Q: What does r2SCAN+rVV10 give for CsIn(SeO3)2 (R-3m)?
A: The formation energy is -1.43 eV per atom.

Q: What does r2SCAN give for TaTe₄ (#124)?
A: The formation energy is -0.28 eV per atom.

Task: estimate the r2SCAN+rVV10 result for VO2(OH) (Cc).
Answer: formation energy -2.04 eV per atom

Task: estimate the r2SCAN+rVV10 result for Y3Os8B6 (Fmmm).
Answer: formation energy -0.40 eV per atom

Task: estimate the r2SCAN result for Au₂HgTl₂Bi (#160).
Answer: formation energy -0.01 eV per atom

Task: estimate the rev-vdW-DF2 result for ZrI (#164).
Answer: formation energy -0.55 eV per atom

Task: estimate the PBEsol result for Ir₂ZnAl (#123).
Answer: formation energy -0.58 eV per atom

Q: What does r2SCAN+U give for RbSrCo2O4 (I-4)?
A: The formation energy is -1.69 eV per atom.

Task: estimate the r2SCAN+rVV10 result for RbBaP (#216).
Answer: formation energy -0.80 eV per atom

Q: What does r2SCAN give for BaPt₃Al₂ (#191)?
A: The formation energy is -1.03 eV per atom.

Task: estimate the r2SCAN+D3 result for BeC2H6 (Ibam).
Answer: formation energy -0.15 eV per atom

Q: What does r2SCAN give for PbZrTe (#129)?
A: The formation energy is -0.59 eV per atom.

Task: estimate the r2SCAN result for Mg₉Pd₂Pb (#123).
Answer: formation energy -0.27 eV per atom

Task: estimate the r2SCAN+rVV10 result for TlHf₂N₃ (#166).
Answer: formation energy -1.36 eV per atom

Task: estimate the r2SCAN+rVV10 result for BaZnP₂ (#11).
Answer: formation energy -0.83 eV per atom

Q: What does r2SCAN give for K4TaSe4F (P-43m)?
A: The formation energy is -1.62 eV per atom.

Task: estimate the r2SCAN result for Nb₃As₂Se₅ (#136).
Answer: formation energy -0.78 eV per atom

Task: estimate the r2SCAN result for CsKAs₃ (#69).
Answer: formation energy -0.56 eV per atom

Task: estimate the r2SCAN+rVV10 result for K₅Sb₃ (#63).
Answer: formation energy -0.55 eV per atom

Task: estimate the r2SCAN result for Sr₂BiNbO₆ (#1).
Answer: formation energy -2.67 eV per atom

Task: estimate the r2SCAN+D4 result for PtTiS₄ (#164).
Answer: formation energy -0.98 eV per atom

Q: What does r2SCAN give for LaCoSiH (#129)?
A: The formation energy is -0.70 eV per atom.

Task: estimate the r2SCAN result for LaHg₃ (#194).
Answer: formation energy -0.51 eV per atom

Q: What does r2SCAN give for LiRaF₃ (#194)?
A: The formation energy is -3.73 eV per atom.